Computed values

| compound | space group | theory | result |
|---|---|---|---|
| Ba5Y8Ni4O21 | I4/m | HSE06 | calculated Eg (direct) 3.44 eV |
| Y₃Co₄B₄C₃ | I4/mmm, tetragonal | r2SCAN | mean Bader charge on yttrium atoms 1.87 e; mean Bader charge on cobalt atoms -0.03 e; mean Bader charge on boron atoms 0.36 e; mean Bader charge on carbon atoms -2.31 e |
| TaMoAu | P2₁/m, monoclinic | r2SCAN | mean Bader charge on tantalum atoms 1.02 e; mean Bader charge on molybdenum atoms -0.18 e; mean Bader charge on gold atoms -0.85 e |
| Al(SH)S | Pm, monoclinic | r²SCAN+rVV10 | electron band mass 1.00 mₑ |
| V4InC2P | P-6m2 | r2SCAN | C 2p orbital occupancy per atom 3.3; DOS-weighted average of E − EF over occupied C 2p states -4.60 eV; P 3p orbital occupancy per atom 3.6; DOS-weighted average of E − EF over occupied P 3p states -4.54 eV |
| C₆H₁₀N₁₈O₂ | P1̄, triclinic | r²SCAN+rVV10 shifted to the HSE06 gap | long-wavelength limit of the optical refractive index n∞ 1.78; clamped-ion dielectric permittivity ε(∞) 3.17; refractive index at 589 nm 1.83; long-wavelength birefringence 0.443; optical birefringence at 589 nm 0.510; constringence 20 |
| MgTe | P4/m, tetragonal | r²SCAN+rVV10 | Te 5s orbital occupancy per atom 1.9; VBM-referenced center of mass of the occupied Te 5s partial DOS -9.80 eV; Te 5p orbital occupancy per atom 5.3; VBM-referenced center of mass of the occupied Te 5p partial DOS -1.25 eV |
| Ag₂Au₂Bi | C2/m, monoclinic | r2SCAN | optical absorption per unit volume of a small spherical particle in water between 400 and 700 nm 16 μm²/μm³; optical absorption per unit volume of a small spherical particle in water between 700 and 1350 nm 3.4 μm²/μm³ |
| K₂Ag₂PuTe₄ | C2/m, monoclinic | r²SCAN+rVV10 | potassium electric field gradient (Vzz) -0.30 ×10²¹ V/m²; potassium electric field gradient (EFG) asymmetry parameter 0.28; unsigned quadrupole coupling constant (QCC) of K 0.444 MHz; highest nuclear quadrupole resonance frequency of potassium 0.225 MHz; silver electric field gradient (Vzz) -0.48 ×10²¹ V/m²; silver electric field gradient (EFG) asymmetry parameter 0.05 |
| LaYSc₂ | Cmmm, orthorhombic | r2SCAN | atomic volume 29.5 Å³/atom |
| Sc₃RuZn₂ | P4/mmm, tetragonal | r2SCAN | Re εr at 633 nm wavelength 3.3; Im(ε) at 633 nm 18 |
| C8H10FeN4O6S2 | P-1 | r²SCAN+rVV10 | closest Fe–O contact distance 2.04 Å |
| CoCu | R3̄m, rhombohedral | r2SCAN | optical absorption per unit volume of a small spherical particle in water between 400 and 700 nm 16 μm²/μm³; optical absorption per unit volume of a small spherical particle in water between 700 and 1350 nm 2.9 μm²/μm³ |
| CaRhGa₂ | Pnma, orthorhombic | r2SCAN | mean Bader charge on calcium atoms 1.36 e; mean Bader charge on rhodium atoms -1.20 e; mean Bader charge on gallium atoms -0.08 e |
| BaMg₂ZnGa | I4mm, tetragonal | r2SCAN | Im ε_inter at ħω = 3 eV 8.0; Im ε_inter at ħω = 5 eV 3.7 |
| CePtAl2 | Cmcm | r2SCAN | volume scaling exponent of the magnetic moment 0.99; bulk modulus of elasticity 78.9 GPa |
| La4CoO8 | Cmmm | r²SCAN+U | closest Co–O contact distance 1.82 Å; closest La–O contact distance 2.27 Å |
| Cu₂InGaTe₂Se₂ | C2, monoclinic | r²SCAN+rVV10 shifted to the HSE06 gap | long-wavelength limit of the optical refractive index n∞ 3.11; clamped-ion dielectric permittivity ε(∞) 9.70; refractive index at 589 nm 3.64; long-wavelength birefringence 0.066; optical birefringence at 589 nm 0.056; direct-transition absorption onset at α = 1 × 10⁴ cm⁻¹ 1.03 eV |
| KH₂PO₃S | Cm, monoclinic | r2SCAN | unsigned quadrupole coupling constant (QCC) of S 30.1 MHz; highest nuclear quadrupole resonance frequency of sulfur 15.1 MHz |
| C₁₀H₄F₂O₂S | Pnma, orthorhombic | r²SCAN+rVV10 | mean Bader charge on carbon atoms 0.28 e; mean Bader charge on hydrogen atoms 0.13 e; mean Bader charge on oxygen atoms -1.17 e; mean Bader charge on sulfur atoms 0.34 e; mean Bader charge on fluorine atoms -0.68 e |
| Cs₂ZrP₂ | Ibam, orthorhombic | r²SCAN+rVV10 | atomic volume 37.2 Å³/atom |
| MgZr2Pd3 | P4/mmm | r2SCAN | stiffness coefficient c11 126 GPa; stiffness coefficient c12 112 GPa; stiffness coefficient c13 103 GPa; stiffness coefficient c33 168 GPa; stiffness coefficient c44 37.0 GPa; stiffness coefficient c66 49.3 GPa |
| SrMg₂Ni₂ | I4/mmm, tetragonal | r2SCAN | rigidity modulus 27.6 GPa; Young's modulus 71.1 GPa; Poisson's ratio ν 0.29; theoretical density 4.17 g/cm3; bulk modulus of elasticity 56.0 GPa; universal anisotropy 0.15 |
| Ra₂PuO₂(PO₄)₂ | C2/m, monoclinic | r2SCAN | hole effective mass along [010] 6.6 mₑ; effective mass of holes at 27° to the ab-plane normal 10 mₑ |
| Ti₂NbFe₃ | P4/mmm, tetragonal | r2SCAN | Re εr at 633 nm wavelength 2.7; Im(ε) at 633 nm 21 |
| BiBO₃ | R3m, rhombohedral | r2SCAN | formation energy -1.94 eV per atom |
| LaAg | Cmcm | r2SCAN | formation energy -0.26 eV per atom |
| La₄AuGa | P2₁/m, monoclinic | r2SCAN | closest La–Au contact distance 3.00 Å; closest La–Ga contact distance 3.09 Å; nearest-neighbour La–La distance 3.18 Å |
| C₁₄H₁₂CoN₄O₂ | C2/c, monoclinic | r²SCAN+rVV10 | magnetisation μ0M 0.10 T |
| MgGa₁₂Al₇ | R3̄, rhombohedral | r2SCAN | mean Bader charge on magnesium atoms 1.59 e; mean Bader charge on gallium atoms -0.44 e; mean Bader charge on aluminum atoms 0.52 e |
| TiPd₄Cu₅ | P1̄, triclinic | r2SCAN | atomic volume 13.3 Å³/atom |
| Cu₅Ag₄ | I4/mmm, tetragonal | r2SCAN | nearest-neighbour Cu–Cu distance 2.46 Å; closest Cu–Ag contact distance 2.69 Å; nearest-neighbour Ag–Ag distance 2.88 Å |